First-principles data

1. polar orthorhombic (Pca21) Hf0.5Zr0.5O2 with Y on 9.38% of the cation sites and V on 9.38% of the cation sites, stress-free, one quasi-random Hf13Zr13Y3V3O64 cell, single domain, axis 1 the long one and 3 along the polarization as counted from fluorite: DFT (PBEsol) (remark: not checked against measurements; the polar phase is strongly distorted) elastic stiffness constant C<sub>11</sub> 223 GPa, elastic stiffness constant C<sub>22</sub> 318 GPa, elastic stiffness constant C<sub>33</sub> 345 GPa, elastic stiffness constant C<sub>23</sub> 120 GPa, elastic stiffness constant C<sub>13</sub> 74 GPa, elastic stiffness constant C<sub>12</sub> 81 GPa
2. (0001)-oriented α-Al<sub>2</sub>O<sub>3</sub> with a hydroxylated surface (15.3 bridging OH sites/nm²), band of the antisymmetric C-H stretch of CH3 bonded to C (2 modes per cell) at the reacting site after the step O-H* + Ru(EtCp)2 → O-Ru(EtCp)* + EtCpH, slab model with a cell area of 1.4 nm²: DFT (PBEsol) (remark: the product may have lower forms) average interatomic distance in the bonds that stretch 1.104 angstrom
3. clean m-ZrO<sub>2</sub>(-111), I atom (bonded to Zr of the surface; accepting an H bond from O) of reacted HI (split into I (on Zr) and H (on O)), surface concentration Γ = 0.75 nm⁻²: r2SCAN on r2SCAN+rVV10 geometries (remark: other products may be lower) ground-state Bader charge of I -0.66 e, q<sub>Bader</sub>(I) with the core hole (hole charge included) 0.07 e, Bader electrons gained by the adsorbate upon core-hole creation (overestimates the charge transfer) 0.27
4. Ru(Me-amd)2(CO)2 adsorbed on Al-terminated RuAl(100) precovered with 22.3 Ru per nm², 1.61 nm² cell, Me-amd: N,N'-dimethylacetamidinate: r2SCAN+rVV10//rev-vdW-DF2 (remark: the same calculation in rev-vdW-DF2 missed its lab check on clean surfaces; may include the slab's own magnetism; an adsorbed state may be short-lived; the search may have missed a lower arrangement of the layer; it binds differently on the clean surface) E<sub>ads</sub> − E<sub>ads</sub>(clean surface), positive if weaker -4.69 eV